Computed values

LDA predicts that CsNa2As in Fm-3m has a volume of 26.8 Å³/atom. HSE06+D3(BJ) predicts that zirconium diiodide in P-3m1 (remark: doubtful: it includes the strain energy of another functional's geometry) has an energy relative to the R3m structure of 156.7 meV/atom. rVV10 gives Rb2Sc2Bi2S in I4/mmm (fixed Cs2Sc2Bi2S cell) a density of states within about 0.2 eV of the Fermi level of 0.242 states/eV per atom. rVV10 gives lanthanum diantimonide in P4/nmm a density of states within about 0.4 eV of the Fermi level of 0.718 states/eV per atom. r²SCAN gives strontium hydride fluoride in P4/nmm a formation energy of -2.45 eV/atom. PBEsol predicts that V2MoTiN4 in P-6m2 has a calculated band gap of 0.00 eV. PBEsol gives beta-Mn-type Mo3Al2C (-0.8% [111] uniaxial strain) a density of states within about 0.4 eV of the Fermi level of 0.656 states/eV per atom, an energy relative to the unstrained cell of 0.695 meV/atom and a uniaxial stress, positive in tension of -2.203 GPa. r²SCAN predicts that UFe6Ge6 in P6/mmm (remark: doubtful) has a volume of 14.4 Å³/atom. mBEEF predicts that Fe2WCSn in P4/mmm (-1% isotropic strain within the (001) plane) has a density of states within about 0.2 eV of the Fermi level of 0.549 states/eV per atom, a spin polarisation near the Fermi level of -59.38 % and a largest spin moment on one atom of 2.110 μB. PBEsol gives KMgBiI6 in P312 (P = 3 GPa) (remark: doubtful) a hole mass (harmonic mean over directions) of 0.971 m_e. PBEsol predicts that CrRhAs in P-62m (120° magnetically ordered state) has a net magnetic moment of 0.00 μB/atom. HSE06+D3 gives In3GaSe3S in Cm (-1% biaxial strain in the (100) plane) a lattice constant a of 17.13 Å, a lattice constant b of 3.874 Å, a lattice constant c of 6.727 Å, a density of 5.123 g/cm³, a mean distance to the nearest neighbour of 2.516 Å and a shortest distance from Se to its first shell of neighbours of 2.449 Å. PBEsol predicts that SrAu2ZnSn in F222 (I-4m2-type ordering) has a volume of 22.6 Å³/atom. DD-RSH-CAM gives RbLi2AsCl6 in R-3 a calculated smallest direct gap of 5.910 eV. In experiments on Cu3PS4 (Pmn21), the highest zone-centre phonon is 539 cm⁻¹ (298 K, A' mode, IR and Raman). PBEsol gives copper thiophosphate in P-43m (remark: without LO-TO splitting) a highest zone-center phonon frequency of 431 cm-1. SCAN+rVV10 gives CuC4N6 in P42/mnm (fixed MnC4N6 cell) a net magnetic moment of 0.09 μB/atom.